ωB97X-D3(BJ) gives gaseous V(OMe)3 (name: trimethoxovanadium) a zero-point energy of 3.386 eV.

ωB97X-D3(BJ) predicts that gaseous MoF5(NH2)⁻ (doublet, anion of: amidopentafluoromolybdenum) has a shortest Mo-F distance (center to ligand) of 1.872 Å, a longest Mo-F distance (center to ligand) of 1.949 Å, a Mo-N distance of 1.935 Å, a smallest F-Mo-F angle of 85 degrees, a largest F-Mo-F angle of 175 degrees and a smallest F-Mo-N angle of 88 degrees.